- Ce1 Dy1 S3 (space group Pnma, #62): DFT (r2SCAN) magnetic moment at the cerium sites with the 4f moments of dysprosium omitted 0.97 μB